First-principles data

Ba3SrH6N2Se12 (space group P-6), S substituting for Se (2-fold site), 1 in 12 / revPBE+D3(BJ) (remark: doubtful: it includes the strain energy of another functional's geometry) / substitution energy: -0.5 eV
cadmoselite (CdSe), (10-10)-oriented surface, t_film = 7.4 Å / rVV10 (remark: doubtful: it includes the strain energy of another functional's geometry) / surface energy: 0.4 J/m2
wurtzite GaN(10-10) surface (space group P63mc, no. 186), t_film = 8.3 Å / DFT-r2SCAN / ionization potential: 5.9 eV [experiment: GaN (P63mc): ionisation energy = 7.5 eV (p-type; sum of electron affinity and band gap)]
ordered Sn0.5Si0.5SSe (space group Pm, no. 6), neutral S monovacancy (next to 1 Si and 2 Sn), 24-atom simulation cell / PBE+D3(BJ) / calculated widest gap near the Fermi level: 0.387 eV / calculated gap between filled and empty levels: 0.387 eV
Al3N2P (space group Imm2, no. 44), neutral Li interstitial, 30-atom simulation cell / DFT-PBE (remark: doubtful) / net spin moment of the cell: 0.180 μB / largest spin moment on one atom: 0.002 μB
Pb2Rh(101) surface (space group I4/mcm, no. 140), t_film = 11.0 Å / RPBE (remark: doubtful: it includes the strain energy of another functional's geometry) / surface energy: 0.4 J/m2
WMoSe2Te2 (space group P3m1), neutral Se vacancy (site 3 of 4), 36-atom cell / rev-vdW-DF2 / net spin moment of the cell: 0.100 μB / largest spin moment on one atom: 0.028 μB
GaBN2 (space group P3m1, no. 156), neutral B monovacancy, 36-site supercell, all Δμ = 0 relative to the elemental phases / DFT-PBEsol (remark: doubtful) / formation energy: 6.2 eV
pyrite-type Bi2Pt(001) surface (space group Pa-3, no. 205), t_film = 10.3 Å / DFT-PBE / work function: 4.1 eV
WGeSi(010) surface (space group Cm, no. 8), t_film = 4.6 Å / DFT-PBEsol / mean distance to the nearest neighbour: 2.528 Å / distance between the film's outermost nuclei: 3.157 Å / shortest distance between two atoms: 2.384 Å
AlGaScN3 (space group I4mm, no. 107), substitutional Zn on the Al site, -2% biaxial strain in the (001) plane, 1/5 doping / MACE-MPA-0 (machine-learned potential) (remark: doubtful: it relaxed to a cell whose proportions differ from the given one's by over 8%) / substitution energy: 2.6 eV
PdSeS (space group Pca21, no. 29) / DFT-PBEsol / lattice constant a: 5.626 Å / lattice constant b: 7.373 Å / lattice constant c: 5.716 Å / density: 6.091 g/cm³ / mean distance to the nearest neighbour: 2.278 Å / shortest distance between two atoms: 2.252 Å
ordered Ge1.5Si1.5N4 (space group P-6, no. 174), substitutional C on the N site (next to 3 Si), on 1 of 16 sublattice sites / DFT-PBEsol / net spin moment of the cell: 1 μB / largest spin moment on one atom: 0.228 μB
SnHfGeSiO8 (space group Pmmm) / SevenNet-l3i5 (machine-learned potential) (remark: doubtful: the cell and its end members may not have kept one structure) / energy of mixing from SnGe2SiO8 and SnHf2SiO8 in the Pmmm structure: 55.84 meV/atom
Al4CuZnO8 (space group F-43m, no. 216) / DFT-PBEsol / formation energy: -2.5 eV/atom
Pb2Ru(100) surface (space group P42/mnm, no. 136), t_film = 13.5 Å / DFT-PBEsol / mean distance to the nearest neighbour: 2.669 Å / distance between the film's outermost nuclei: 11.21 Å / shortest distance between two atoms: 2.603 Å
W3Nb2 (space group C2/m, no. 12) / SevenNet-0 (machine-learned potential) / volume: 17 Å³/atom
zinc-blende AlSb(110) surface, t_film = 13.1 Å / SevenNet-l3i5+D3(BJ) (machine-learned potential) / surface energy: 0.7 J/m2
FeCoPtNi (space group P4mm), (110) surface, 5.5 Å film / DFT-PBE / density of states within about 0.2 eV of the Fermi level: 1.082 states/eV per atom / spin polarisation near the Fermi level: -65.21 % / largest spin moment on one atom: 3.114 μB
ordered W0.5Mo0.5Te2 (space group Cm, no. 8), nanosheet, layer count 2 / PBE+D3(BJ) / cleavage energy: 0.6 J/m2
GeTe, (100) surface slab, around 12 Å in thickness / DFT-HSE06 (remark: doubtful: this k-mesh is coarse for a metal) / ionization potential: 4.3 eV
BiAgBa (space group P63/mmc, no. 194), substitutional K on the Ba site, on 1 of 8 sublattice sites / PET-OMAD-S+D3(BJ) (machine-learned potential) / substitution energy: 1.5 eV
GaB5Sb2As4 (space group Cm, no. 8) / DFT-r2SCAN / calculated band gap: 0.5 eV
Ti2CO (space group R-3m, no. 166) / DFT (LDA) / lowest optical phonon at the zone centre (negative if imaginary): 254.2 cm⁻¹
rutile HfO2(001) surface, t_film = 6.4 Å / vdW-DF-C09 / electron affinity: 2.1 eV [experiment: HfO2 (phase not stated): electron affinity = 2.5 eV]
CoNiSi2 (space group P21), (001) surface, 4.4 Å film / PET-OMat-S (machine-learned potential) / surface energy: 1.3 J/m2
HfZrTi2O8 (space group Cm) / DFT-PBE (remark: doubtful: it includes the strain energy of another functional's geometry) / energy of mixing from ZrTiO4 and HfTiO4 in the C2/m structure: -0.183 meV/atom
TaPO5(100) surface (space group P4/nmm, no. 129), t_film = 16.2 Å / DFT-PBEsol / surface energy: 1.3 J/m2
Rb4HCl3(110) surface (space group P4/mmm, no. 123), t_film = 6.5 Å / DFT-PBE / electron affinity: 0.8 eV
Li4Mg2SiGeO8 (space group Pm) / vdW-DF / volume: 11 Å³/atom
metacinnabar (HgS), (110)-oriented surface, t_film = 12.5 Å / DFT-PBEsol / electron affinity: 5.1 eV
TaSi5C6 (space group P3m1, no. 156), substitutional N on the C site (site 3 of 6), on 1 of 24 sublattice sites / DFT-PBE / density of states within about 0.4 eV of the Fermi level: 0.205 states/eV per atom